First-principles data

Co1 Fe6 Ni1 Pd8 (Cmmm)
functional: EAM (force field)
VRH shear modulus G: 54.73 GPa
VRH Young's modulus: 148.8 GPa
maximum zone-centre vibrational frequency of the computational cell: 248.3 1/cm
mixing energy relative to Fe$_3$Pd$_4$Ni and Fe$_3$Pd$_4$Co in the I4/mmm structure: -0.011 meV atom⁻¹
ν (Hill average): 0.359
polycrystalline longitudinal sound velocity: 4.953 km s⁻¹

Ga6 Ti5 V1 (Immm)
functional: PET-OMat-S (machine-learned potential)
VRH shear modulus G: 61.76 GPa
VRH Young's modulus: 157.7 GPa
ν (Hill average): 0.277
polycrystalline longitudinal sound velocity: 5.613 km s⁻¹
transverse elastic wave velocity in the polycrystal: 3.118 km s⁻¹
Debye temperature derived from elastic moduli: 415.2 K

Mo3 S2 Se3 Te1 (Cm)
functional: PET-OMAD-S+D3(BJ) (machine-learned potential)
VRH shear modulus G: 48.12 GPa
VRH Young's modulus: 118.3 GPa
ν (Hill average): 0.230

In2 N4 Sc1 Y1 (C2/m)
functional: GGA-PBEsol
VRH shear modulus G: 108.1 GPa
VRH Young's modulus: 270.6 GPa
ν (Hill average): 0.252

ZnCd4S5 (I-4)
functional: Stillinger-Weber (force field)
VRH shear modulus G: 37.93 GPa
VRH Young's modulus: 94.77 GPa
stiffness matrix element C11: 110.2 GPa
stiffness matrix element C12: 38.52 GPa
stiffness matrix element C13: 41.27 GPa
stiffness matrix element C33: 105.0 GPa

Ge1 La1 Rh1 (C2/m)
functional: PET-OMat-S (machine-learned potential)
VRH shear modulus G: 28.10 GPa
VRH Young's modulus: 74.88 GPa
ν (Hill average): 0.333
polycrystalline longitudinal sound velocity: 3.805 km s⁻¹
transverse elastic wave velocity in the polycrystal: 1.906 km s⁻¹
Debye temperature derived from elastic moduli: 225.4 K

As3 Cu4 La2 P1 (Amm2)
functional: MACE-MPA-0 (machine-learned potential)
VRH shear modulus G: 29.31 GPa
VRH Young's modulus: 78.74 GPa
maximum zone-centre vibrational frequency of the computational cell: 256.7 1/cm
mixing energy relative to LaCu$_2$P$_2$ and LaCu$_2$As$_2$ in the I4/mmm structure: -6.539 meV atom⁻¹
ν (Hill average): 0.343
polycrystalline longitudinal sound velocity: 4.151 km s⁻¹

Hf1 Sn2 Ta2 Zr1 (Fmm2)
functional: PET-OMat-S (machine-learned potential)
VRH shear modulus G: 41.67 GPa
VRH Young's modulus: 112.9 GPa
stiffness matrix element C11: 164.5 GPa
stiffness matrix element C12: 145.0 GPa
stiffness matrix element C13: 70.69 GPa
stiffness matrix element C33: 267.9 GPa

Ta5Nb4Pd (P4/mmm)
functional: SevenNet-0 (machine-learned potential)
VRH shear modulus G: 17.52 GPa
VRH Young's modulus: 51.03 GPa
stiffness matrix element C11: 228.3 GPa
stiffness matrix element C12: 185.1 GPa
stiffness matrix element C13: 176.3 GPa
stiffness matrix element C33: 218.7 GPa

Cs1 Fe1 H6 Mg1 Rb1 (P3m1)
functional: SG4
VRH shear modulus G: 13.23 GPa
VRH Young's modulus: 32.89 GPa
maximum zone-centre vibrational frequency of the computational cell: 1622 1/cm
mixing energy relative to Rb$_2$MgFeH$_6$ and Cs$_2$MgFeH$_6$ in the P$\bar{3}$m1 structure: 1.758 meV atom⁻¹
ν (Hill average): 0.243
polycrystalline longitudinal sound velocity: 3.446 km s⁻¹

In1 Pd1 Pt1 Y1 (F$\bar{4}$3m)
functional: PET-MAD-S 1.6 (machine-learned potential)
VRH shear modulus G: 20.19 GPa
VRH Young's modulus: 57.04 GPa
stiffness matrix element C11: 122.1 GPa
stiffness matrix element C12: 102.1 GPa
stiffness matrix element C44: 32.15 GPa
ν (Hill average): 0.413

Nb3GaN (Cmcm)
functional: PET-OMat-S (machine-learned potential)
VRH shear modulus G: 79.43 GPa
VRH Young's modulus: 208.7 GPa
maximum zone-centre vibrational frequency of the computational cell: 580.6 1/cm
ν (Hill average): 0.313
polycrystalline longitudinal sound velocity: 6.016 km s⁻¹
transverse elastic wave velocity in the polycrystal: 3.136 km s⁻¹

As2 P1 Rb6 Tl3 (C2)
functional: GGA-PBEsol
VRH shear modulus G: 7.00 GPa
VRH Young's modulus: 18.31 GPa
maximum zone-centre vibrational frequency of the computational cell: 219.8 1/cm
mixing energy relative to Rb$_2$TlAs and Rb$_2$TlP in the Amm2 structure: 0.228 meV atom⁻¹
ν (Hill average): 0.307
polycrystalline longitudinal sound velocity: 2.303 km s⁻¹

Al5GaP5As (P1)
functional: HSE
VRH shear modulus G: 50.69 GPa
VRH Young's modulus: 127.5 GPa
mixing energy relative to Ga$_6$P$_5$As and Al$_6$P$_5$As in the C2 structure: 2.919 meV atom⁻¹
ν (Hill average): 0.258
hardness (Vickers, empirical estimate): 7.654 GPa
polycrystalline longitudinal sound velocity: 7.343 km s⁻¹

Cd1 Li2 S4 Si1 (I$\bar{4}$)
functional: PET-OMAD-S+D3(BJ) (machine-learned potential)
VRH shear modulus G: 17.64 GPa
VRH Young's modulus: 47.04 GPa
stiffness matrix element C11: 61.71 GPa
stiffness matrix element C12: 34.98 GPa
stiffness matrix element C13: 41.47 GPa
stiffness matrix element C33: 65.94 GPa

Ag6 Au7 (R$\bar{3}$m)
functional: EAM (force field)
VRH shear modulus G: 23.00 GPa
VRH Young's modulus: 64.97 GPa
stiffness matrix element C11: 169.0 GPa
stiffness matrix element C12: 110.1 GPa
stiffness matrix element C13: 93.51 GPa
stiffness matrix element C33: 182.8 GPa

Cd3 Se2 Te2 Zn1 (C2)
functional: PET-OMat-S (machine-learned potential)
VRH shear modulus G: 16.53 GPa
VRH Young's modulus: 43.70 GPa
maximum zone-centre vibrational frequency of the computational cell: 185.5 1/cm
mixing energy relative to Cd$_3$ZnTe$_4$ and Cd$_3$ZnSe$_4$ in the I$\bar{4}$2m structure: 7.755 meV atom⁻¹
ν (Hill average): 0.322
polycrystalline longitudinal sound velocity: 3.407 km s⁻¹

Al2 Co1 Ti1 (R$\bar{3}$m)
functional: PET-OMat-S (machine-learned potential)
remark: doubtful: the cell is unstable against strain in DFT
VRH shear modulus G: 40.25 GPa
VRH Young's modulus: 108.0 GPa
stiffness matrix element C11: 188.1 GPa
stiffness matrix element C12: 74.32 GPa
stiffness matrix element C13: 65.39 GPa
stiffness matrix element C33: 238.6 GPa

Pd5 Se2 (C2/c)
functional: MACE-MPA-0 (machine-learned potential)
VRH shear modulus G: 11.75 GPa
VRH Young's modulus: 33.99 GPa
ν (Hill average): 0.446
polycrystalline longitudinal sound velocity: 3.511 km s⁻¹
transverse elastic wave velocity in the polycrystal: 1.095 km s⁻¹
Debye temperature derived from elastic moduli: 145.3 K

Ba1 Bi1 Cu1 Se3 (P2$_1$/m)
functional: MACE-MPA-0+D3(BJ) (machine-learned potential)
VRH shear modulus G: 21.22 GPa
VRH Young's modulus: 54.70 GPa
ν (Hill average): 0.289
polycrystalline longitudinal sound velocity: 3.315 km s⁻¹
transverse elastic wave velocity in the polycrystal: 1.806 km s⁻¹
Debye temperature derived from elastic moduli: 198.7 K

Au2 Mg1 Y1 (P4/mmm)
functional: PET-OMat-S (machine-learned potential)
VRH shear modulus G: 23.41 GPa
VRH Young's modulus: 63.33 GPa
stiffness matrix element C11: 86.89 GPa
stiffness matrix element C12: 54.43 GPa
stiffness matrix element C13: 67.82 GPa
stiffness matrix element C33: 103.8 GPa

SrNi2F6 (P-31m)
functional: GGA-PBEsol
VRH shear modulus G: 27.11 GPa
VRH Young's modulus: 72.85 GPa
stiffness matrix element C11: 116.2 GPa
stiffness matrix element C12: 66.69 GPa
stiffness matrix element C13: 61.84 GPa
stiffness matrix element C33: 92.93 GPa

Rh1 V2 W1 (P4/mmm)
functional: SevenNet-0 (machine-learned potential)
VRH shear modulus G: 43.70 GPa
VRH Young's modulus: 123.0 GPa
stiffness matrix element C11: 250.9 GPa
stiffness matrix element C12: 198.7 GPa
stiffness matrix element C13: 200.3 GPa
stiffness matrix element C33: 285.1 GPa

Ga8 P1 Sb7 (P3m1)
functional: PET-OMat-S (machine-learned potential)
VRH shear modulus G: 29.01 GPa
VRH Young's modulus: 71.87 GPa
maximum zone-centre vibrational frequency of the computational cell: 305.0 1/cm
mixing energy relative to GaP and GaSb in the P63mc structure: 19.62 meV atom⁻¹
ν (Hill average): 0.239
hardness (Vickers, empirical estimate): 4.380 GPa

Co4 Nb2 Si4 Ta1 Ti1 (Pmm2)
functional: PET-OMat-S (machine-learned potential)
VRH shear modulus G: 63.50 GPa
VRH Young's modulus: 170.3 GPa
maximum zone-centre vibrational frequency of the computational cell: 409.1 1/cm
ν (Hill average): 0.341
polycrystalline longitudinal sound velocity: 5.817 km s⁻¹
transverse elastic wave velocity in the polycrystal: 2.856 km s⁻¹

Au4 In1 Sr1 Zn1 (I$\bar{4}$m2)
functional: PET-OMAD-S (machine-learned potential)
VRH shear modulus G: 23.10 GPa
VRH Young's modulus: 63.97 GPa
stiffness matrix element C11: 127.5 GPa
stiffness matrix element C12: 87.86 GPa
stiffness matrix element C13: 60.70 GPa
stiffness matrix element C33: 159.5 GPa

HfTi3Pd2 (P4mm)
functional: SevenNet-l3i5 (machine-learned potential)
VRH shear modulus G: 31.22 GPa
VRH Young's modulus: 87.32 GPa
stiffness matrix element C11: 180.2 GPa
stiffness matrix element C12: 137.9 GPa
stiffness matrix element C13: 127.5 GPa
stiffness matrix element C33: 155.9 GPa

Bi1 Sb1 Sc2 Te6 (Pm)
functional: rVV10
VRH shear modulus G: 20.07 GPa
VRH Young's modulus: 50.43 GPa
ν (Hill average): 0.256
harmonic mean of the directional hole effective masses: 0.550 mₑ

Al3 Cu1 Mo2 (P6$_3$/mmc)
functional: PET-OMat-S (machine-learned potential)
VRH shear modulus G: 89.87 GPa
VRH Young's modulus: 226.1 GPa
stiffness matrix element C11: 263.5 GPa
stiffness matrix element C12: 78.54 GPa
stiffness matrix element C13: 99.94 GPa
stiffness matrix element C33: 331.2 GPa

C2 Ga2 Ta1 Ti3 (P3m1)
functional: PET-OMat-S (machine-learned potential)
VRH shear modulus G: 100.1 GPa
VRH Young's modulus: 243.6 GPa
stiffness matrix element C11: 280.1 GPa
stiffness matrix element C12: 79.09 GPa
stiffness matrix element C13: 82.17 GPa
stiffness matrix element C33: 245.1 GPa

C1 Hf2 N4 Ti3 (I4mm)
functional: PET-OMat-S (machine-learned potential)
VRH shear modulus G: 155.7 GPa
VRH Young's modulus: 385.6 GPa
stiffness matrix element C11: 469.1 GPa
stiffness matrix element C12: 184.5 GPa
stiffness matrix element C13: 114.8 GPa
stiffness matrix element C33: 449.7 GPa

Fe6 Mn1 Ni2 Pt1 (P4mm)
functional: SevenNet-0 (machine-learned potential)
VRH shear modulus G: 61.70 GPa
VRH Young's modulus: 164.3 GPa
stiffness matrix element C11: 272.5 GPa
stiffness matrix element C12: 93.05 GPa
stiffness matrix element C13: 138.4 GPa
stiffness matrix element C33: 187.4 GPa